Computed values

compound, symmetry, system, method, remark, result
Sr2PbO4-type Cd₂SnO₄, -, "point defect v(Sn)[0], 28-atom host supercell", DFT (PBEsol), -, total spin moment per cell 4 μ_B; maximum site-projected spin moment 0.573 μ_B
In₅Al₃As₈, R3m, "point defect Sn(Al) (site 1 of 3), sublattice concentration 1/9", r2SCAN meta-GGA, doubtful, total spin moment per cell 0.375 μ_B; maximum site-projected spin moment 0.058 μ_B
cubic quadruple perovskite CaMn₇O₁₂, -, "point defect F(O), x_F = 8.33%", HSE06 hybrid DFT, not the ground state, total spin moment per cell 28 μ_B; maximum site-projected spin moment 3.620 μ_B
BaSr2MgSi2O8, P-3m1, "Cl substituting for O (6-fold site), 1 in 24", PBEsol+D3(BJ), -, total spin moment per cell 1 μ_B; maximum site-projected spin moment 0.450 μ_B
In₂Al₃P₅, Cm, "point defect In(P)[0] (site 5 of 5), 30-atom host supercell", rSCAN, -, total spin moment per cell 2 μ_B; maximum site-projected spin moment 0.356 μ_B
Y₂Sc₄O₉, Cm, "point defect Ti(Sc) (site 3 of 4), sublattice concentration 1/8", DFT (PBEsol), -, total spin moment per cell 1 μ_B; maximum site-projected spin moment 0.575 μ_B
ScInAlN₃, P3m1, "point defect Pb(In) (site 1 of 2), sublattice concentration 1/6", DFT-LDA, "doubtful: the moment doesn't fit the electron count, so bands are partly filled on this k-mesh", total spin moment per cell 0.875 μ_B; maximum site-projected spin moment 0.232 μ_B
CuH₆N₂Br, C2/c, "point defect Te(Br), x_Te = 16.7%", r2SCAN+D3(BJ), -, total spin moment per cell 1 μ_B; maximum site-projected spin moment 0.234 μ_B
LaScNiS₃, P2₁/m, "point defect P(S) (4-fold site), sublattice concentration 1/12", HSE06 hybrid DFT, doubtful, total spin moment per cell 0.500 μ_B; maximum site-projected spin moment 0.817 μ_B
In₄Ga₃AlP₈, Pm, "point defect v(In)[0] (site 1 of 4), 32-atom host supercell", MS-PBEl, doubtful, total spin moment per cell 1.012 μ_B
ScInN₂, C2/c, "point defect Nᵢ[0], 32-atom host supercell", r2SCAN+D3(BJ)-ATM, -, total spin moment per cell 1 μ_B; maximum site-projected spin moment 0.195 μ_B
HfTi₂VN₄, P4mm, "neutral antisite vanadium on the Hf sublattice, 32-atom host supercell", HISS, -, total spin moment per cell 5.896 μ_B; maximum site-projected spin moment 2.047 μ_B